Computed values

crystal & system & method & remark & gain in potential energy (at 41.1 fs) [eV] & gain in potential energy (at 51.9 fs) [eV] & gain in potential energy (at 62.2 fs) [eV] & gain in potential energy (at 72.6 fs) [eV] & gain in potential energy (at 93.2 fs) [eV] & gain in potential energy (at 103.5 fs) [eV] \\
\hline
Mo(110), with half a layer of O in threefold hollows (2×1) & one impact of a neutral 25 eV Ar atom, incident along the normal, aimed at a point 0.1 Å from the highest Mo atom, on a line that passes 1.77 Å from O 1.1 Å above the top and 1.78 Å from O 1.1 Å above the top, slab at 0 K, depths below the host's highest atom, negative above it & r²SCAN molecular dynamics & one trajectory, not a mean & 5.10 & 8.31 & 9.78 & 8.57 & 11.48 & 11.53 \\